rev-vdW-DF2 predicts that CH2CH2OH adsorbed on Ru(0001) precovered with 3.1 Me-amd per nm² (1.59 nm² cell, Me-amd: N,N'-dimethylacetamidinate) (remark: this method missed its lab check on clean surfaces) has a formation energy (against CH4(g), H2O(g) and H2(g)) of 2.29 eV.